free-standing (001) slab of antipolar orthorhombic (Pbca) ZrO2 with 6 cation layers, indexed to 10.1 Å × 5.3 Å × 5.1 Å, uncovered surfaces, 1 Si for Zr per 53 Å² of cell area, dopants mid-slab by r2SCAN+rVV10 (remark: not checked against measurements) => layer-resolved mean bond-vector change on doping, cation layer 1 from either surface, face-averaged 0.14 Å, layer-resolved mean bond-vector change on doping, cation layer 2 from either surface, face-averaged 0.19 Å, layer-resolved mean bond-vector change on doping, cation layer 3 from either surface, face-averaged 0.29 Å
slab model of the orthorhombic Pca21 HfO2 (010) surface (free-standing, 6 cation layers), polar axis c, 2×1 cell, bare, doped with 2 La for Hf and 1 O vacancy per 53 Å² cell, dopants in the second cation layer at the face with the higher vacuum level before doping by r2SCAN+rVV10 (remark: not checked against measurements) => layer-resolved mean bond-vector change on doping, cation layer 1 from the higher-E_vac face of the pristine film 1.03 Å, layer-resolved mean bond-vector change on doping, cation layer 2 from the higher-E_vac face of the pristine film 0.86 Å, layer-resolved mean bond-vector change on doping, cation layer 3 from the higher-E_vac face of the pristine film 0.33 Å, layer-resolved mean bond-vector change on doping, cation layer 4 from the higher-E_vac face of the pristine film 0.10 Å, layer-resolved mean bond-vector change on doping, cation layer 5 from the higher-E_vac face of the pristine film 0.06 Å, layer-resolved mean bond-vector change on doping, cation layer 6 from the higher-E_vac face of the pristine film 0.03 Å
slab model of the orthorhombic Pca21 ZrO2 (100) surface (free-standing, 6 cation layers), polar axis along c, 1×2 supercell, clean surfaces, 1 Ca substituting for Zr in the second cation layer, 1 O vacancy, both per 51 Å² supercell by r2SCAN+rVV10 (remark: not checked against measurements) => mean bond-vector displacement upon doping in cation plane 1 from the face nearest the dopants 0.69 Å, mean bond-vector displacement upon doping in cation plane 2 from the face nearest the dopants 0.68 Å, mean bond-vector displacement upon doping in cation plane 3 from the face nearest the dopants 0.19 Å, mean bond-vector displacement upon doping in cation plane 4 from the face nearest the dopants 0.05 Å, mean bond-vector displacement upon doping in cation plane 5 from the face nearest the dopants 0.02 Å, mean bond-vector displacement upon doping in cation plane 6 from the face nearest the dopants 0.01 Å
slab model of the orthorhombic Pca21 ZrO2 (100) surface (free-standing, 6 cation layers), polar axis c, 1×2 cell, bare, doped with 1 Nb for Zr and 1 N for O per 51 Å² cell, dopants in the middle layers by r2SCAN+rVV10 (remark: not checked against measurements; the doped film is only metastable) => layer-resolved mean bond-vector change on doping, cation layer 1 from either surface, face-averaged 0.03 Å, layer-resolved mean bond-vector change on doping, cation layer 2 from either surface, face-averaged 0.05 Å, layer-resolved mean bond-vector change on doping, cation layer 3 from either surface, face-averaged 0.07 Å
a free-standing (001) film of 6 cation layers cut from polar orthorhombic (Pca21) HfO2, polar axis c, 1×2 cell, with 2 × (OH⁻ added on the positive face and H⁺ added on the negative face), doped with 1 Ti for Hf per 52 Å² cell, dopants in the outermost cation layer at the polarization's negative face by r2SCAN+rVV10 (remark: not checked against measurements) => average change in bond vectors upon doping, cation layer 1 counted from the polarization-positive face 0.00 Å, average change in bond vectors upon doping, cation layer 2 counted from the polarization-positive face 0.00 Å, average change in bond vectors upon doping, cation layer 3 counted from the polarization-positive face 0.00 Å, average change in bond vectors upon doping, cation layer 4 counted from the polarization-positive face 0.01 Å, average change in bond vectors upon doping, cation layer 5 counted from the polarization-positive face 0.05 Å, average change in bond vectors upon doping, cation layer 6 counted from the polarization-positive face 0.10 Å
a free-standing (100) film of 6 cation layers cut from polar orthorhombic (Pca21) HfO2, polar axis c, 1×2 cell, bare, doped with 2 Gd for Hf and 1 O vacancy per 51 Å² cell, dopants in the outermost cation layer by r2SCAN+rVV10 (remark: not checked against measurements; the doped film is only metastable) => mean bond-vector displacement upon doping in cation plane 1 from the face nearest the dopants 0.84 Å, mean bond-vector displacement upon doping in cation plane 2 from the face nearest the dopants 0.24 Å, mean bond-vector displacement upon doping in cation plane 3 from the face nearest the dopants 0.07 Å, mean bond-vector displacement upon doping in cation plane 4 from the face nearest the dopants 0.02 Å, mean bond-vector displacement upon doping in cation plane 5 from the face nearest the dopants 0.01 Å, mean bond-vector displacement upon doping in cation plane 6 from the face nearest the dopants 0.00 Å
freestanding (101)-oriented tetragonal ZrO2 (P42/nmc) thin film with a thickness of 6 cation layers, indexed on a 3.6 × 3.6 × 5.2 Å cell, bare, doped with 1 Ta for Zr and 1 N for O per 45 Å² cell, dopants in the middle layers by r2SCAN+rVV10 (remark: not checked against measurements) => layer-resolved mean bond-vector change on doping, cation layer 1 from either surface, face-averaged 0.04 Å, layer-resolved mean bond-vector change on doping, cation layer 2 from either surface, face-averaged 0.06 Å, layer-resolved mean bond-vector change on doping, cation layer 3 from either surface, face-averaged 0.12 Å